Computed values

compound & space group & case & functional & remark & density of states within about 0.2 eV of the Fermi level [states/eV per atom] \\
\hline
Zr2Mo3N5 & R-3m & in the Ti3Zr2N5 lattice & DFT (r2SCAN) & - & 0.438 \\
Ge2SbGaTe5 & P3m1 & -2.4% isotropic strain within the (0001) plane & DFT-LDA & doubtful & 0.333 \\